| Crystal | Space group | System | Method | Remark | E_vac − EF [eV] |
|---|---|---|---|---|---|
| L12-ordered AgCu3(111) slab | - | slab thickness = 6.4 Å | HSE06 | doubtful | 4.51 |
| CoNi2(0001) slab | P-3m1 | slab thickness = 6.0 Å | rVV10 | - | 5.07 |
| Hf2ZrC2N(10-10) slab | P-3m1 | slab thickness = 8.4 Å | PBEsol | - | 4.35 |
| PtSe2Br2 | - | Se(Br)× in a sheet, 20-atom supercell | LDA | doubtful | 5.99 |
| Ca2BiAs | P4/mmm | (110) surface, 12.5 Å film | r2SCAN+SOC | - | 3.63 |
| Ca2Ir2In | - | (100) slab, around 10 Å in thickness, indices relative to the ordered structure's axes, outermost Ca exchanged for Ba | r²SCAN | - | 1.98 |
| YSc4Ir5(101) slab | P4/mmm | slab thickness = 9.5 Å | PBEsol | - | 3.48 |
| Ta2NbAsP2 | - | (010) slab, film thickness ca. 15 Å, Miller–Bravais indices {10-10} in the hexagonal parent, W substitution at the outermost Ta positions | BEEF-vdW | - | 4.75 |
| ScRh2Si2 | I4/mmm | (100) surface, 5.9 Å film | PBEsol | - | 4.53 |
| TaCoTe5 | Cmcm | atomically thin sheet, N = 2 layers | r2SCAN+rVV10 | - | 5.06 |
| Sc2PtSn(110) slab | P4/mmm | slab thickness = 9.3 Å | optPBE-vdW | - | 3.91 |
| YAlSi(10-10) slab | P-62m | slab thickness = 12.1 Å | PBEsol | - | 3.17 |
| SrMg2Ir2 | - | (100) slab, around 11 Å in thickness, indices relative to the ordered structure's axes, outermost Ir exchanged for Rh | TASK | - | 3.33 |
| Sc5SiSe4 | - | (100) slab, ~9 Å thick ({310} of the parent cubic lattice) | WC | - | 2.92 |
| CaAuGa | C2/m | (110) surface, 7.8 Å film | r2SCAN+SOC | - | 4.36 |
| Hf2VTe6 | C2/m | atomically thin sheet, layer count 1 | rVV10 | - | 5.13 |
| Ta5Cu | C2/m | (110) surface, 9.6 Å film | PBEsol | - | 3.88 |
| Au5Ag4Ge | P4/mmm | (101) surface, 8.6 Å film | PBEsol | - | 4.68 |
| Pd2Au8Ag(110) slab | C2/m | slab thickness = 7.8 Å | r²SCAN | - | 5.02 |
| Pd2Ni | - | (001) slab, ~12 Å thick ({110} of the parent cubic lattice) | LDA | - | 4.94 |
| Pd3AuCu(001) slab | C2/c | slab thickness = 6.7 Å | r²SCAN | - | 5.19 |
| Rh2Ni | P-3m1 | (10-10) surface, 9.1 Å film | r²SCAN | doubtful | 4.78 |
| CaScSe2 | - | (100) film, about 8 Å thick ({110} on the underlying cubic axes), with Sr for the outermost Ca | r²SCAN | - | 2.51 |
| Fe2Co4CGe2 | I4/mmm | (101) surface, 12.4 Å film | PBEsol | doubtful | 5.00 |
| FeSi | - | (110) slab, thickness ≈ 14 Å, Os substituted for the outermost Fe | HISS | - | 4.97 |
| BaNiSi | - | (001) slab, around 8 Å in thickness, indices relative to the ordered structure's axes, outermost Si exchanged for Ga | PBEsol | - | 3.96 |
| MgScAu2(110) slab | Fm-3m | slab thickness = 7.0 Å | HSE06 | - | 3.76 |
| Zr3Fe2Cu | - | (110) slab, thickness ≈ 9 Å, Ag substituted for the outermost Cu | r²SCAN | - | 4.10 |
| Sc4ZrRu5(101) slab | P4/mmm | slab thickness = 12.5 Å | MS1 | - | 3.44 |
| Ni2AgIn2(11-20) slab | P3m1 | slab thickness = 4.3 Å | r²SCAN | - | 4.35 |
| WMn2Al | Fm-3m | (110) surface, 6.2 Å film | LDA | - | 4.81 |
| ThSb(110) slab | Pm-3m | slab thickness = 16.2 Å | HSE06 | - | 3.60 |